Compound  Theory  Remark  Result
X₁-La₂SiO₅(101̄)/tetragonal K₂HgO₂(101) interface, fit 2  r²SCAN+rVV10 with HSE06 band edges  -  hole barrier from La₂SiO₅ into K₂HgO₂ -0.658 eV; electron barrier from K₂HgO₂ into La₂SiO₅ 2.30 eV
P42/mnm ZnF2(100) on P42/mnm SnO2(100), fit 2  r²SCAN+rVV10 with HSE06 band edges  -  hole barrier from ZnF₂ into SnO₂ -1.14 eV; electron barrier from SnO₂ into ZnF₂ 2.16 eV
F-43m LiZnP(110) on F-43m GaN(110)  r²SCAN+rVV10 with HSE06 band edges  -  hole barrier from LiZnP into GaN 2.01 eV; electron barrier from GaN into LiZnP 0.860 eV
R-3m KLuS2(10-14) on P63/mmc MoSe2(0001), fit 2  r²SCAN+rVV10 with HSE06 band edges  -  hole barrier from KLuS₂ into MoSe₂ -0.210 eV; electron barrier from MoSe₂ into KLuS₂ 1.67 eV
orthorhombic La₄O₄Se₃(110)/cubic CaTe(100) interface  r²SCAN+rVV10 with HSE06 band edges  -  hole barrier from La₄O₄Se₃ into CaTe -0.789 eV; electron barrier from CaTe into La₄O₄Se₃ -0.584 eV
rhombohedral Ga₂O₃(0001)/cubic InP(111)A interface, fit 2  r²SCAN+rVV10 with HSE06 band edges  -  hole barrier from Ga₂O₃ into InP -4.00 eV; electron barrier from InP into Ga₂O₃ -0.744 eV
orthorhombic ThS₂(001)/rhombohedral Al₂O₃(0001) interface  r²SCAN+rVV10 with HSE06 band edges  -  hole barrier from ThS₂ into Al₂O₃ 3.80 eV; electron barrier from Al₂O₃ into ThS₂ -2.75 eV
Pnma NdRhO3(011) on P42/mnm MgF2(100), fit 2  r²SCAN+rVV10 with HSE06 band edges  4f levels left out  hole barrier from NdRhO₃ into MgF₂ 4.75 eV; electron barrier from MgF₂ into NdRhO₃ -2.62 eV
Fm-3m NdN(100) on Fm-3m GeTe(100)  r²SCAN+rVV10 with HSE06 band edges  4f levels left out  hole barrier from NdN into GeTe -1.08 eV; electron barrier from GeTe into NdN -0.863 eV
Fm-3m SrO(100) on P-3m1 SnS2(0001)  r²SCAN+rVV10 with HSE06 band edges  -  hole barrier from SrO into SnS₂ 0.971 eV; electron barrier from SnS₂ into SrO 3.46 eV
tetragonal AuI(001)/cuprite Cu₂O(111) interface  r²SCAN+rVV10 with HSE06 band edges  -  hole barrier from AuI into Cu₂O -0.105 eV; electron barrier from Cu₂O into AuI 0.0446 eV
rhombohedral NaInS₂(101̄1)/InSe(0001) (P6̄m2) interface  r²SCAN+rVV10 with HSE06 band edges  -  hole barrier from NaInS₂ into InSe -0.383 eV; electron barrier from InSe into NaInS₂ 1.32 eV
monoclinic ZnWO₄(010)/orthorhombic Ba₂ZnAs₂(010) interface  r²SCAN+rVV10 with HSE06 band edges  -  hole barrier from ZnWO₄ into Ba₂ZnAs₂ -3.27 eV; electron barrier from Ba₂ZnAs₂ into ZnWO₄ -0.0427 eV
I-42d ZnSnAs2(110) on Fm-3m Ar(100), fit 3  r²SCAN+rVV10 with HSE06 band edges  -  hole barrier from ZnSnAs₂ into Ar 5.90 eV; electron barrier from Ar into ZnSnAs₂ -3.87 eV
tetragonal Bi₂O₂Se(112)/tetragonal TlInSe₂(110) interface  r²SCAN+rVV10 with HSE06 band edges  -  hole barrier from Bi₂O₂Se into TlInSe₂ -0.896 eV; electron barrier from TlInSe₂ into Bi₂O₂Se -0.896 eV
rock-salt NaH(100)/monoclinic BiVO₄(010) interface  r²SCAN+rVV10 with HSE06 band edges  -  hole barrier from NaH into BiVO₄ 1.51 eV; electron barrier from BiVO₄ into NaH 3.27 eV
tetragonal AlInP₂(100) [zincblende (110)]/rhombohedral RbTmS₂(0001) interface, fit 3  r²SCAN+rVV10 with HSE06 band edges  4f levels left out  hole barrier from AlInP₂ into RbTmS₂ -1.30 eV; electron barrier from RbTmS₂ into AlInP₂ -2.30 eV
P-3m1 Ag2BaS2(0001) on P63mc CdSe(0001)A  r²SCAN+rVV10 with HSE06 band edges  -  hole barrier from Ag₂BaS₂ into CdSe -0.243 eV; electron barrier from CdSe into Ag₂BaS₂ 0.286 eV
Pm-3m Ca3SnO(110) on Fm-3m Rb2O(110)  r²SCAN+rVV10 with HSE06 band edges  -  hole barrier from Ca₃SnO into Rb₂O 3.21 eV; electron barrier from Rb₂O into Ca₃SnO 0.708 eV
cubic GeTe(100)/hexagonal InGaO₃(112̄0) interface  r²SCAN+rVV10 with HSE06 band edges  -  hole barrier from GeTe into InGaO₃ 3.29 eV; electron barrier from InGaO₃ into GeTe 0.278 eV
orthorhombic Rb₂ZnCl₄(011)/orthorhombic Si₂CN₄(100) interface, fit 2  r²SCAN+rVV10 with HSE06 band edges  -  hole barrier from Rb₂ZnCl₄ into Si₂CN₄ -1.53 eV; electron barrier from Si₂CN₄ into Rb₂ZnCl₄ -1.33 eV
F-43m GaAs(110) on C2/m Sb2AsS2(20-1)  r²SCAN+rVV10 with HSE06 band edges  -  hole barrier from GaAs into Sb₂AsS₂ -0.941 eV; electron barrier from Sb₂AsS₂ into GaAs -0.242 eV
hexagonal LaSeF(101̄0)/cubic CaSe(100) interface  r²SCAN+rVV10 with HSE06 band edges  -  hole barrier from LaSeF into CaSe -0.0829 eV; electron barrier from CaSe into LaSeF -0.481 eV
tetragonal TeO₂(110)/trigonal SrMg₂As₂(0001) interface  r²SCAN+rVV10 with HSE06 band edges  -  hole barrier from TeO₂ into SrMg₂As₂ -2.05 eV; electron barrier from SrMg₂As₂ into TeO₂ 0.220 eV
monoclinic ZrSe₃(001)/rutile CoF₂(100) interface  r²SCAN+rVV10 with HSE06 band edges  -  hole barrier from ZrSe₃ into CoF₂ 2.22 eV; electron barrier from CoF₂ into ZrSe₃ -1.80 eV
trigonal HfS₂(0001)/tetragonal InPS₄(100) interface  r²SCAN+rVV10 with HSE06 band edges  -  hole barrier from HfS₂ into InPS₄ 0.628 eV; electron barrier from InPS₄ into HfS₂ -0.992 eV
tetragonal PrOBr(001)/cubic Ge(100) interface, fit 3  r²SCAN+rVV10 with HSE06 band edges  4f levels left out  hole barrier from PrOBr into Ge -3.21 eV; electron barrier from Ge into PrOBr 1.49 eV
tetragonal ZrO₂(001)/cubic SrO(100) interface  r²SCAN+rVV10 with HSE06 band edges  -  hole barrier from ZrO₂ into SrO -1.68 eV; electron barrier from SrO into ZrO₂ -0.765 eV
rhombohedral InF₃(011̄2)/tetragonal InGaSb₂(100) [zincblende (110)] interface  r²SCAN+rVV10 with HSE06 band edges  -  hole barrier from InF₃ into InGaSb₂ -5.68 eV; electron barrier from InGaSb₂ into InF₃ 0.640 eV
tetragonal LaOCl(001)/hexagonal CaIn₂P₂(0001) interface  r²SCAN+rVV10 with HSE06 band edges  -  hole barrier from LaOCl into CaIn₂P₂ -3.82 eV; electron barrier from CaIn₂P₂ into LaOCl 0.646 eV
cubic PbTiO₃(100)/tetragonal Cu₂ZnSnSe₄(100) interface  r²SCAN+rVV10 with HSE06 band edges  -  hole barrier from PbTiO₃ into Cu₂ZnSnSe₄ -0.244 eV; electron barrier from Cu₂ZnSnSe₄ into PbTiO₃ 1.70 eV
4H SiC(112̄0)/tetragonal ZrO₂(001) interface  r²SCAN+rVV10 with HSE06 band edges  -  hole barrier from SiC into ZrO₂ 3.04 eV; electron barrier from ZrO₂ into SiC 0.486 eV